Simulation summary

- C₁₃H₂₂B₂N₂Zn (P-1): r2SCAN+rVV10 shifted to the HSE06 gap 589 nm refractive index along an indicatrix axis inclined at 31° to a 1.67, refractive index at 589 nm for light polarized nearly perpendicular to the ab plane 1.79, index of refraction at 589 nm along a principal axis tilted 36° from b 1.85
- Ag₃Te₂ (silver telluride) (P-42₁m): r2SCAN+rVV10 lightness in the CIE L*a*b* color space 53, redness (a*) -1, b* (CIELAB color) -10, CIELAB chroma C* 10
- Ruddlesden-Popper Co₂Sr₃O₇: r2SCAN+U heat of formation -2.11 eV per atom
- TlPu₃Br₈ (thallium plutonium bromide) (R-3m): r2SCAN+rVV10 heat of formation -1.68 eV per atom